{"formula": "SnSeO5", "sg": "C2/c, monoclinic", "xc": "r²SCAN", "electron effective mass [electron masses]": 0.45}
{"formula": "LiIrPb2O6", "sg": "R3", "case": "Bi substituting for Pb (site 2 of 2), 1 in 8", "xc": "vdW-DF-C09", "remark": "doubtful: it includes the strain energy of another functional's geometry", "substitution energy [eV]": -0.5}
{"formula": "Cu2AlS3", "sg": "Cc, monoclinic", "case": "substitutional Pb impurity at the Al site, 1 in every 6 substituted", "xc": "WC", "density of states within about 0.4 eV of the Fermi level [states/eV per atom]": 0.481}
{"formula": "Sc6SiSe5", "case": "film with its surfaces parallel to the (010) planes, approximately 12 Å thick, {110} in cubic notation", "xc": "r²SCAN", "density of states within about 0.2 eV of the Fermi level [states/eV per atom]": 0.578}